When silver on the gallium site (Ag_{Ga}) in InGaZnO4 (indium gallium zinc oxide) (P2/m, #10) (Ga and Zn ordered in rows, charge +1, spin 1/2, about Cs symmetry, nucleus: In with 6 O at 2.13 to 2.23 Å, 4.86 Å from the atom with the most spin, mean of 2 alike) is calculated with r2SCAN on HSE06 geometries (remark: the isotropic part lacks core polarization), the Fermi contact hyperfine parameter a of ¹¹⁵In is -5.64 MHz and the axial component of the ¹¹⁵In hyperfine tensor, (A∥ − a_iso)/2 is 0.30 MHz.
When the reaction MoCl5 → MoCl4* + Cl* at a full inhibitor layer of acetic acid (bound by AcOH + OH* → C2H3O2* + H2O; 4.5 per nm²), less one molecule per cell, on hydroxylated monoclinic ZrO2(-111) with 4.5 bridging OH nm⁻² (lateral cell area: 1.33 nm²) is calculated with r2SCAN+rVV10 (remark: an unconfirmed saddle), the Bader charge of the reacting Zr atom at the transition state is 2.65 e, the Bader charge of the reacting O atom at the transition state is -1.27 e, the Bader charge of the reacting Mo atom at the transition state is 2.12 e and the Bader charge of the reacting Cl atom at the transition state is -0.52 e.
When gaseous VOBr⁻ (quartet, anion of: bromooxovanadium) is calculated with ωB97X-D3(BJ), the interatomic distance d(V-O) is 1.625 Å, the interatomic distance d(V-Br) is 2.498 Å and the ∠Br–V–O is 142 °.
We ran CCSD(T)//PBE0-D3(BJ) on the gas-phase reaction ZrBr(NMe2)3 → ZrBr(NMe2)2 + NMe2 (remark: not checked against measurements) and found that its bond dissociation energy at 298 K (as an enthalpy) is 385.3 kJ/mol.
We ran PBEsol on the band of the O-H stretch of hydrogen-bonded OH bonded to two Al (2 modes per cell) at the reacting site before the step O-H* + Hf(MeCp)2Me(OMe) → O-Hf(MeCp)2(OMe)* + CH4 on hydroxyl-covered (0001) face of alpha-Al2O3 with 15.3 bridged OH groups/nm² (lateral cell size 1.4 nm²) (remark: not checked against measurements) and found that its infrared band strength per cell for out-of-plane polarisation is 0.4 km/mol.
When the reaction RuO(OH)* + H* → RuO* + H2O* on Ru(0001) is calculated with optB88-vdW//rev-vdW-DF2 (remark: this method puts whole depositions too far uphill), the energy change of the surface reaction, each species adsorbed on its own is 0.79 eV.
When an O atom (bonded to 1 Al at 1.71 Å and 1 In at 2.01 Å with an angle of 140°; 0.1 Å into the InAs from the interface) in a stack of Al2O3 on In-terminated InAs(001) is calculated with PBEsol ΔSCF on HSE06 geometries (remark: atoms' shifts narrowly missed their lab check; one small model of the interface; includes this model's interface dipole), the O 1s core-level shift with respect to the mean binding energy in the a-Al2O3 interior is -2.06 eV, the initial-state O 1s core-level shift with respect to the average line position inside the a-Al2O3 is -0.81 eV and the final-state screening component of the O 1s XPS shift from the mean line in the bulk-like region of the amorphous Al2O3 is -1.25 eV.
When the aqueous cleavage of the Si-O bond of Si(OH)3-OB(OH)3⁻ (a cluster model of borosilicate glass) by water (3 further explicit waters, in pure water, associative path) is calculated with ωB97M-V/SMD//B3LYP-D4 (remark: this method missed its lab check), the electronic energy of the reactant complex relative to the isolated reactants is -56.6 kJ/mol, the TS1 electronic energy relative to infinitely separated reactants (Si-O bond forming, H transferring) is 6.4 kJ/mol, the electronic energy change from the separated reactants to the first intermediate (adduct) is 3.2 kJ/mol, the electronic energy of TS2 (2 H transfers) relative to the separated reactants is 40.7 kJ/mol, the Eel(INT2, adduct) − Eel(separated reactants) is -21.1 kJ/mol and the electronic energy of the silicon–oxygen bond cleavage transition state (TS3) referenced to the infinitely separated reactants is -14.7 kJ/mol.
We ran scalar-relativistic r2SCAN on the C–P pair (neutral atoms, isolated) (P → C (at rest), vs. E_lab, classical scattering on the repulsive part of V(r), lowest state found) (remark: not checked against measurements) and found that its nuclear stopping cross-section Sn(E) at E = 358 eV is 276 eV Å², its nuclear stopping cross-section Sn(E) at E = 1074 eV is 411 eV Å², its nuclear stopping cross-section Sn(E) at E = 3579 eV is 564 eV Å² and its nuclear stopping cross-section Sn(E) at E = 10736 eV is 625 eV Å².
We ran r²SCAN on a Zn atom (neighbours O at 1.88, 1.89 and 1.96 Å; nearest metal Ga at 2.89 Å; 3.06 Å from the defect) at an O vacancy (charge +2; the missing O was bonded to 2 Ga and 2 Zn; nearest metals Ga at 2.5 Å, Zn at 2.6 Å, Zn at 3.0 Å, Ga at 3.1 Å and Zn at 3.1 Å) in non-crystalline Ga-Zn oxide of metal composition Ga:Zn = 1:1 (remark: not checked against measurements; a learned potential made the glass; without the cell's charged background, about 0.2 eV higher per unit of positive charge; with the core hole its sign may differ) and found that its initial-state contribution to the Zn 1s binding energy shift from the average over Zn atoms in the defect-free film is 1.25 eV and its defect-induced initial-state shift in the Zn 1s binding energy of the same atom is 0.95 eV.
When a Zn atom (bonded to 4 O; 3.41 Å from the defect) at an O vacancy holding one H (charge +1; as H on metal; the missing O was bonded to 1 In, 2 Ga and 1 Zn; nearest metals Zn at 1.9 Å, In at 2.0 Å, Ga at 2.4 Å, Ga at 2.9 Å and Ga at 3.2 Å) in amorphous indium gallium zinc oxide with an atomic ratio of In:Ga:Zn = 1:2:1 is calculated with LAK on r2SCAN geometries (remark: such values missed their lab check; a learned potential made the glass; includes a lasting rearrangement of the glass; the sign means little, as η is near 1), the ⁶⁷Zn NMR quadrupolar coupling parameter C_Q is 16.1 MHz.
We ran HISS on vacant O site near the boundary between non-crystalline SiO2 and non-crystalline InGaZnO4 (model 2) (1.8 Å into the amorphous SiO2 from interface 1, total charge 0, reaction: Si-Si + HF → Si-F + H-Si) (remark: one path at one site in one model; may include a change elsewhere in the stack; the reactants have a lower arrangement; not checked against measurements) and found that its forward energy barrier is 1.11 eV and its energy change of the reaction (products minus reactants) is -3.14 eV.